## FeB [Pnma], (001) surface, 7.9 Å film
LDA results
remark: doubtful: it includes the strain energy of another functional's geometry
surface energy: 3.53 J/m^2

## Pb3HgSeTe3 [Amm2]
MACE-MPA-0 (machine-learned potential) results
remark: without LO-TO splitting
highest Γ-point phonon frequency: 125 cm-1